DFT results

compound  space group  system  experiment  method  result
C15 ZrZn2  Fd-3m  -  a = 7.396 Å (MgCu2 (C15) type, at 35 at.% Zr)  HSEsol  unit-cell edge length a 7.322 angstrom
Ta$_{4}$Ba$_{5}$O$_{15}$  P-3m1, No. 164  -  -  r2SCAN  heat of formation -3.32 eV per atom
monoclinic CuF2  P21/c  -  formation enthalpy = -542.7 kJ/mol (298 K)  LAK  heat of formation -2.09 eV per atom
wurtzite CdS  P63mc  on the r2SCAN+rVV10 structure  band gap = 2.4 eV (bulk)  LC-ωPBE  calculated minimum vertical gap between the valence and conduction bands 7.07 eV